First-principles data

When the Al_n cluster (n = 4) on silylated α-cristobalite SiO2(101) (OSiMe3 coverage 2.4 nm⁻², OH coverage 2.4 nm⁻²) (most favorable adsorption geometry found, cluster unreacted with the surface) is calculated with rev-vdW-DF2 (remark: the same calculation in r2SCAN+rVV10 missed its lab check; may include a change of the surface itself; an atom lies within the surface; rests on an intact structure that is metastable against reacting with the surface), the energy per atom relative to the bulk metal is 1.64 eV, the average binding energy per atom of the supported cluster, free-atom reference (positive = bound) is 1.71 eV and the dissociation energy into adsorbed 2-atom and 2-atom clusters is 2.55 eV.